Simulation summary

KRb3Te4 (space group P-6m2) by DFT-HSE06 → calculated energy band gap 1.10 eV
LiMnP (space group P4/nmm) by DFT-HSE06 → calculated direct band gap 2.04 eV
potassium niobate (KNbO3) (space group Pnma) by DFT-PBEsol → magnetic moment per atom 0.00 μB per atom
niobium pentoxide (Nb2O5) (space group C2) by DFT-PBEsol → enthalpy of formation -2.70 eV atom⁻¹ [experiment: Nb2O5 (phase not stated): formation enthalpy = -462.96 kcal/mol (298 K)]